Relaxed structures from a DFT study of As on Ga's site next to Se on As's site in GaAs (F-43m)

They can include metastable forms, forms that only their symmetry keeps from distorting, and reference structures, such as a clean host or a free molecule. Many lattices were held, and may come from another functional. Learned potentials proposed many of the starting structures, and made any amorphous part.

A supercell with the defect (108 As, 107 Ga and 1 Se atoms, charge +1), relaxed in r2SCAN:
216
Lattice="0 0 -17.0037 17.0042 0 0 0 -17.0043 0" pbc="T T T"
Ga 5.701 -16.99 -16.988
Ga 11.331 -17.001 -17
Ga 8.516 -14.162 -17
Ga 2.85 -14.136 -16.988
Ga -0.001 -11.336 -17
Ga 5.678 -11.322 -16.999
Ga 2.837 -8.507 -17.001
Ga 8.502 -2.835 -17.001
Ga 0 -16.868 -16.872
Ga 2.96 -2.829 -16.878
As 7.105 -15.575 -15.574
As 12.755 -15.589 -15.589
As 15.588 -12.754 -15.586
As 4.265 -12.732 -15.573
As 9.928 -12.749 -15.583
As 1.416 -9.918 -15.587
As 7.089 -9.91 -15.583
As 12.756 -9.917 -15.589
As 4.249 -7.083 -15.589
As 9.921 -7.082 -15.589
As 15.589 -7.07 -15.604
As 7.084 -4.25 -15.587
As 1.41 -4.232 -15.605
As 12.771 -4.248 -15.607
As 9.92 -1.418 -15.587
As 15.605 -1.423 -15.604
As 1.45 -15.504 -15.503
As 4.333 -1.387 -15.505
Ga 8.516 -17.001 -14.16
Ga 5.676 -14.163 -14.162
Ga 11.343 -14.167 -14.166
Ga 2.839 -11.322 -14.16
Ga 8.506 -11.333 -14.168
Ga 14.169 -11.336 -14.174
Ga 0.001 -8.495 -14.179
Ga 5.672 -8.496 -14.166
Ga 11.336 -8.503 -14.174
Ga 2.833 -5.663 -14.179
Ga 8.503 -5.67 -14.174
Ga 14.172 -5.667 -14.176
Ga 0.004 -2.83 -14.162
Ga 11.345 -2.834 -14.18
Ga 14.175 -0.001 -14.178
Ga 2.85 -16.99 -14.137
Ga 0.001 -14.12 -14.118
Ga 5.718 -2.835 -14.12
As 15.588 -15.587 -12.755
As 12.757 -12.753 -12.752
As 9.921 -9.918 -12.754
As 15.588 -9.918 -12.762
As 1.417 -7.08 -12.76
As 7.085 -7.081 -12.753
As 12.753 -7.085 -12.762
As 4.251 -4.25 -12.754
As 15.588 -4.25 -12.757
As 9.921 -4.25 -12.762
As 12.758 -1.417 -12.76
As 4.264 -15.575 -12.733
As 9.928 -15.584 -12.749
As 1.427 -12.722 -12.723
As 7.09 -12.748 -12.748
As 4.255 -9.91 -12.749
As 1.42 -1.414 -12.75
As 7.115 -1.408 -12.723
Ga -0.001 -17.002 -11.336
Ga 5.678 -17.001 -11.322
Ga 2.838 -14.162 -11.322
Ga 8.506 -14.169 -11.332
Ga 14.169 -14.175 -11.336
Ga 5.67 -11.333 -11.332
Ga 11.335 -11.339 -11.338
Ga 17.001 -11.324 -11.323
Ga 2.834 -8.496 -11.336
Ga 8.5 -8.503 -11.338
Ga 14.166 -8.509 -11.348
Ga 5.664 -5.67 -11.336
Ga 11.329 -5.673 -11.348
Ga 17.003 -5.671 -11.341
Ga 2.837 -2.835 -11.336
Ga 8.515 -2.839 -11.323
Ga 14.168 -2.836 -11.341
Ga 11.342 -0.002 -11.336
As 1.416 -15.587 -9.918
As 7.089 -15.584 -9.911
As 12.756 -15.59 -9.917
As 9.921 -12.754 -9.917
As 15.588 -12.763 -9.918
As 4.255 -12.749 -9.911
As 1.419 -9.918 -9.919
As 7.085 -9.918 -9.917
As 12.752 -9.923 -9.923
As 4.249 -7.082 -9.917
As 9.915 -7.086 -9.924
As 15.584 -7.095 -9.933
As 1.416 -4.253 -9.924
As 12.743 -4.254 -9.934
As 7.076 -4.25 -9.917
As 4.251 -1.418 -9.918
As 9.92 -1.415 -9.918
As 15.584 -1.418 -9.924
Ga 2.838 -17.001 -8.507
Ga 0.001 -14.181 -8.493
Ga 5.672 -14.167 -8.496
Ga 11.335 -14.176 -8.503
Ga 2.834 -11.336 -8.497
Ga 8.5 -11.339 -8.503
Ga 14.165 -11.35 -8.509
Ga 5.664 -8.503 -8.503
Ga 11.326 -8.512 -8.512
Ga 16.995 -8.519 -8.518
Ga 2.828 -5.667 -8.503
Ga 8.49 -5.673 -8.509
Ga 14.146 -5.692 -8.537
Ga 5.658 -2.834 -8.493
Ga 11.323 -2.844 -8.515
Ga 16.996 -2.843 -8.519
Ga 8.502 -0.002 -8.496
Ga 14.171 -0.006 -8.502
As 4.249 -15.589 -7.083
As 9.922 -15.59 -7.082
As 15.591 -15.608 -7.066
As 1.417 -12.758 -7.081
As 7.086 -12.753 -7.081
As 12.753 -12.763 -7.085
As 4.249 -9.917 -7.082
As 9.915 -9.924 -7.086
As 15.583 -9.934 -7.096
As 1.414 -7.11 -7.11
As 7.076 -7.085 -7.085
As 12.742 -7.096 -7.097
As 9.905 -4.254 -7.095
As 15.563 -4.275 -7.132
As 4.231 -4.248 -7.067
As 1.411 -1.422 -7.099
As 7.078 -1.417 -7.08
As 12.733 -1.421 -7.105
Ga 2.834 -14.176 -5.665
Ga 8.502 -14.176 -5.669
Ga 14.172 -14.177 -5.666
Ga 5.664 -11.337 -5.669
Ga 11.329 -11.35 -5.673
Ga 17.002 -11.341 -5.671
Ga 2.829 -8.504 -5.667
Ga 8.49 -8.509 -5.673
Ga 14.145 -8.539 -5.694
Ga 5.662 -5.667 -5.666
Ga 11.302 -5.693 -5.693
Ga 16.932 -5.746 -5.744
Ga 14.101 -2.905 -5.737
Ga 2.799 -2.824 -5.662
Ga 8.497 -2.836 -5.67
Ga 0.014 -0.034 -5.659
Ga 5.66 -0.001 -5.663
Ga 11.336 -0.006 -5.667
As 7.083 -15.587 -4.25
As 9.92 -12.763 -4.25
As 15.587 -12.756 -4.251
As 1.416 -9.924 -4.254
As 7.076 -9.918 -4.25
As 12.742 -9.934 -4.255
As 9.905 -7.095 -4.255
As 15.562 -7.135 -4.277
As 1.337 -4.33 -4.332
As 7.081 -4.25 -4.251
As 12.706 -4.275 -4.276
As 15.519 -1.498 -4.319
As 9.914 -1.418 -4.254
As 1.412 -15.599 -4.235
As 12.773 -15.608 -4.247
As 4.252 -12.754 -4.25
As 4.234 -7.07 -4.249
As 4.233 -1.423 -4.232
Ga 14.094 -5.746 -2.906
Ga 8.502 -17.002 -2.835
Ga 2.965 -16.868 -2.833
Ga 0.004 -14.16 -2.83
Ga 11.345 -14.181 -2.833
Ga 5.72 -14.12 -2.833
Ga 2.838 -11.336 -2.835
Ga 8.515 -11.324 -2.838
Ga 14.168 -11.341 -2.836
Ga 5.659 -8.495 -2.833
Ga 11.321 -8.519 -2.844
Ga 16.996 -8.519 -2.842
Ga 2.8 -5.663 -2.825
Ga 8.497 -5.671 -2.836
As 17 -2.853 -2.838
Ga 5.676 -2.83 -2.83
Ga 11.319 -2.843 -2.842
Ga 14.179 -0.034 -2.82
As 15.507 -4.33 -1.497
As 9.92 -15.588 -1.418
As 15.603 -15.599 -1.422
As 4.335 -15.504 -1.384
As 12.757 -12.758 -1.418
As 1.42 -12.749 -1.414
As 7.115 -12.722 -1.408
As 4.251 -9.918 -1.418
As 9.919 -9.918 -1.415
As 15.584 -9.924 -1.418
As 1.411 -7.099 -1.423
As 7.078 -7.08 -1.417
As 12.728 -7.11 -1.42
As 9.914 -4.253 -1.418
As 4.233 -4.232 -1.424
As 7.088 -1.414 -1.415
As 12.739 -1.423 -1.423
Se 1.729 -1.09 -1.104
Ga 14.173 -14.175 0
Ga 11.341 -11.336 0
Ga 8.502 -8.496 0
Ga 14.171 -8.504 -0.006
Ga 0.009 -5.663 -0.033
Ga 5.659 -5.663 -0.001
Ga 11.335 -5.667 -0.006
Ga 14.176 -2.824 -0.035

A supercell with the defect (107 As, 108 Ga and 1 Se atoms, charge +1), relaxed in r2SCAN:
216
Lattice="0 0 -17.0037 17.0042 0 0 0 -17.0043 0" pbc="T T T"
Ga 8.521 -2.834 -17.002
Ga 16.985 -0.001 -17.002
As 1.411 -15.582 -15.601
As 7.09 -15.585 -15.574
As 12.753 -15.586 -15.587
As 9.918 -12.754 -15.586
As 15.586 -12.753 -15.589
As 4.251 -12.745 -15.587
As 1.415 -9.919 -15.587
As 7.086 -9.919 -15.587
As 12.752 -9.919 -15.587
As 4.251 -7.094 -15.587
As 9.919 -7.085 -15.588
As 15.588 -7.084 -15.587
As 1.414 -4.254 -15.574
As 7.091 -4.258 -15.6
As 12.753 -4.253 -15.587
Se 4.255 -1.418 -15.582
As 9.928 -1.418 -15.586
As 15.578 -1.417 -15.586
Ga 14.164 -17.002 -14.166
Ga 5.668 -14.153 -14.173
Ga 11.338 -14.169 -14.17
Ga 16.997 -14.164 -14.163
Ga 2.831 -11.331 -14.168
Ga 8.504 -11.335 -14.17
Ga 14.169 -11.335 -14.168
Ga 5.671 -8.508 -14.167
Ga 11.336 -8.503 -14.168
Ga 17.002 -8.504 -14.17
Ga 2.836 -5.686 -14.172
Ga 8.509 -5.676 -14.161
Ga 14.168 -5.671 -14.17
Ga 11.342 -2.838 -14.166
Ga 16.986 -2.833 -14.171
Ga 8.52 -0.003 -14.17
Ga 2.771 -16.94 -14.107
Ga 5.735 -2.899 -14.105
As 9.921 -15.585 -12.751
As 15.585 -15.587 -12.753
As 1.416 -12.752 -12.754
As 7.087 -12.751 -12.752
As 12.753 -12.753 -12.753
As 4.251 -9.92 -12.752
As 9.919 -9.919 -12.752
As 15.586 -9.919 -12.753
As 1.415 -7.087 -12.752
As 7.085 -7.088 -12.752
As 12.753 -7.086 -12.753
As 9.921 -4.252 -12.752
As 15.585 -4.253 -12.751
As 12.753 -1.417 -12.751
As 4.265 -15.583 -12.749
As 4.238 -4.257 -12.748
As 1.412 -1.43 -12.748
As 7.091 -1.405 -12.746
Ga 16.998 -16.997 -11.33
Ga 2.827 -14.165 -11.331
Ga 8.504 -14.168 -11.334
Ga 14.169 -14.168 -11.333
Ga 5.668 -11.335 -11.334
Ga 11.337 -11.336 -11.334
Ga 17.001 -11.335 -11.334
Ga 2.834 -8.504 -11.335
Ga 8.505 -8.504 -11.333
Ga 14.17 -8.503 -11.334
Ga -0.001 -5.67 -11.334
Ga 5.676 -5.675 -11.33
Ga 11.338 -5.671 -11.333
Ga 2.836 -2.833 -11.319
Ga 8.509 -2.843 -11.329
Ga 14.169 -2.835 -11.333
Ga 5.667 -0.001 -11.318
Ga 11.338 0 -11.334
As 1.416 -15.587 -9.918
As 7.087 -15.585 -9.917
As 12.753 -15.587 -9.919
As 4.251 -12.753 -9.92
As 9.919 -12.753 -9.919
As 15.586 -12.753 -9.918
As 1.416 -9.919 -9.919
As 7.085 -9.919 -9.918
As 12.753 -9.919 -9.918
As 4.249 -7.085 -9.92
As 9.92 -7.086 -9.918
As 15.587 -7.085 -9.919
As 1.415 -4.253 -9.918
As 7.085 -4.252 -9.917
As 12.754 -4.252 -9.918
As 4.251 -1.417 -9.911
As 9.919 -1.416 -9.919
As 15.587 -1.418 -9.919
Ga 2.831 -17.001 -8.497
Ga 5.668 -14.168 -8.5
Ga 11.337 -14.169 -8.501
Ga 17.002 -14.168 -8.5
Ga 2.832 -11.336 -8.502
Ga 8.503 -11.335 -8.501
Ga 14.17 -11.336 -8.501
Ga 0 -8.503 -8.501
Ga 5.669 -8.502 -8.502
Ga 11.338 -8.503 -8.501
Ga 2.834 -5.67 -8.5
Ga 8.505 -5.671 -8.5
Ga 14.171 -5.669 -8.501
Ga -0.001 -2.834 -8.5
Ga 5.671 -2.837 -8.497
Ga 11.337 -2.836 -8.501
Ga 8.504 0 -8.5
Ga 14.17 0.001 -8.501
As 4.251 -15.586 -7.085
As 9.92 -15.587 -7.085
As 15.586 -15.587 -7.085
As 1.416 -12.753 -7.085
As 7.085 -12.752 -7.085
As 12.753 -12.753 -7.085
As 4.25 -9.919 -7.086
As 9.919 -9.919 -7.085
As 15.587 -9.919 -7.085
As 1.417 -7.085 -7.085
As 7.085 -7.085 -7.085
As 12.754 -7.085 -7.085
As 4.251 -4.252 -7.085
As 9.92 -4.252 -7.085
As 15.587 -4.251 -7.085
As 1.416 -1.417 -7.085
As 7.086 -1.417 -7.086
As 12.753 -1.417 -7.085
Ga 5.671 -17.002 -5.674
Ga 2.834 -14.169 -5.67
Ga 8.504 -14.168 -5.67
Ga 14.17 -14.169 -5.668
Ga -0.001 -11.336 -5.668
Ga 5.669 -11.336 -5.669
Ga 11.337 -11.335 -5.669
Ga 2.833 -8.503 -5.668
Ga 8.503 -8.503 -5.669
Ga 14.17 -8.503 -5.668
Ga -0.001 -5.67 -5.669
Ga 5.667 -5.67 -5.669
Ga 11.338 -5.669 -5.668
Ga 2.832 -2.836 -5.673
Ga 8.504 -2.834 -5.67
Ga 14.17 -2.836 -5.668
Ga -0.001 0 -5.67
Ga 11.337 0.001 -5.669
As 1.415 -15.586 -4.253
As 7.085 -15.587 -4.253
As 12.753 -15.587 -4.252
As 4.249 -12.753 -4.251
As 9.919 -12.753 -4.252
As 15.586 -12.753 -4.252
As 1.416 -9.919 -4.252
As 7.085 -9.919 -4.252
As 12.753 -9.919 -4.252
As 4.251 -7.084 -4.251
As 9.919 -7.085 -4.252
As 15.587 -7.085 -4.252
As 1.418 -4.25 -4.252
As 7.087 -4.253 -4.253
As 12.754 -4.251 -4.251
As 4.251 -1.417 -4.26
As 9.919 -1.418 -4.251
As 15.588 -1.416 -4.251
Ga 5.667 -2.833 -2.851
Ga 2.836 -0.002 -2.851
Ga 8.508 -16.997 -2.84
Ga 5.675 -14.165 -2.84
Ga 11.337 -14.168 -2.837
Ga 17.002 -14.169 -2.835
Ga 2.834 -11.334 -2.836
Ga 8.504 -11.335 -2.837
Ga 14.169 -11.336 -2.835
Ga -0.002 -8.503 -2.836
Ga 5.667 -8.505 -2.837
Ga 11.337 -8.503 -2.835
Ga 2.828 -5.672 -2.838
Ga 8.504 -5.67 -2.836
Ga 14.17 -5.67 -2.836
Ga 11.338 -2.834 -2.836
Ga 17.001 -2.84 -2.838
Ga 14.168 -0.001 -2.836
As 4.237 -15.583 -1.421
As 9.92 -15.587 -1.418
As 15.584 -15.585 -1.419
As 1.414 -12.751 -1.419
As 7.085 -12.752 -1.418
As 12.752 -12.752 -1.418
As 4.251 -9.919 -1.419
As 9.919 -9.919 -1.418
As 15.586 -9.919 -1.418
As 1.417 -7.086 -1.417
As 7.087 -7.088 -1.42
As 12.753 -7.085 -1.418
As 4.265 -4.255 -1.42
As 9.921 -4.253 -1.419
As 15.586 -4.25 -1.417
As 1.413 -1.402 -1.42
As 7.09 -1.431 -1.422
As 12.753 -1.417 -1.419
Ga 5.73 -16.943 -0.063
Ga 2.775 -2.894 -0.06
Ga 11.341 -17.002 -0.002
Ga 2.834 -14.152 0.002
Ga 8.507 -14.165 -0.008
Ga 14.167 -14.168 0
Ga 5.671 -11.331 -0.003
Ga 11.336 -11.336 -0.001
Ga 17.001 -11.334 0
Ga 2.831 -8.508 -0.002
Ga 8.504 -8.505 0
Ga 14.17 -8.502 -0.001
Ga 5.668 -5.687 0.001
Ga 11.338 -5.671 0
Ga 17 -5.673 -0.007
Ga 14.165 -2.837 -0.002
